Calculated properties

Calculations on a Zn atom (bonded to 4 O; 3.66 Å from the defect) at an O vacancy holding one H (charge +1; as H on metal; the missing O was bonded to 2 In and 1 Zn; nearest metals In at 1.9 Å, In at 2.0 Å, In at 3.2 Å, Zn at 3.4 Å and In at 3.4 Å) in amorphous InGaZnO4 of low density (5.53 g/cm³) with LAK on r²SCAN geometries (remark: such values missed their lab check; a learned potential made the glass; includes a lasting rearrangement of the glass; the sign means little, as η is near 1) yield a C_Q (e²qQ/h) of ⁶⁷Zn of -10.8 MHz.